Computed values

Sr2AlNbO6 (strontium aluminum niobate) [P4/mmm] / r2SCAN (remark: doubtful: it includes the strain energy of another functional's geometry) / formation energy per atom: -3.21 eV/atom